HSE06 predicts that BaTa2As2O11 in R-3m has a lattice parameter along the a axis of 5.451 Å, a c of 29.17 Å, a mass density of 5.476 g/cm^3 and a mean nearest-neighbor separation of 1.817 Å.
LDA predicts that CsNa5H4F2 in Cmmm has a mh* (harmonic average over directions) of 0.901 m0.
PBEsol predicts that FeMnPt3Ni4 in Imm2 has a density of states N(E) averaged over approximately EF ± 0.4 eV of 1.179 states/eV per atom, a spin polarization P close to the Fermi level of -0.43 %, a G_VRH of 97.82 GPa, a VRH-averaged elastic modulus E of 255.4 GPa, a maximum phonon frequency at Γ (simulation cell) of 277.2 cm⁻¹ and a largest on-site spin moment of 3.210 μB.
r²SCAN+D3(BJ)-ATM gives LiZn2AlO4 in I-42m a mh* (harmonic average over directions) of 1.067 m0.
LDA predicts that PtPb2 in Fm-3m has a ΔEf of -0.10 eV atom⁻¹.
PBEsol predicts that Ca3BAsO3 in P63/mmc has a static dielectric constant of 14.2.
PBEsol predicts that Ag4Zn2Si2Se3S5 in P1 has an average volume per atom of 21.4 Å³/atom.
PET-OMat-S (machine-learned potential) gives RbCsMgBr2Cl2 in I4mm a Debye temperature from elastic wave velocities of 157.0 K.
PBEsol predicts that FrGe2F5 in I4/mmm (remark: without LO-TO splitting) has a top zone-centre optical mode of 237 cm⁻¹.
r²SCAN predicts that HfFe4Pd in F-43m (under +6.75% shear between [110] and [001]) (remark: without LO-TO splitting) has a top zone-centre optical mode of 381 cm⁻¹.
LDA predicts that ZrV2Al2 in P4/mbm has a density of states N(E) averaged over approximately EF ± 0.2 eV of 0.942 states/eV per atom.
r²SCAN gives Ca2SSe in R-3m ((0001)-plane biaxial strain: -0.75%) a wavenumber of the lowest-lying optical phonon at the Brillouin zone centre (negative if imaginary) of 151.8 cm⁻¹, a lattice thermal conductivity at 300 K, averaged over x, y and z of 11.02 W/mK, a lattice thermal conductivity κ⊥ (normal to c) at 300 K of 11.19 W/mK, a phonon thermal conductivity along the c-axis at 300 K of 10.69 W/mK and an average lattice thermal conductivity of the isotopically pure crystal at 300 K of 11.77 W/mK.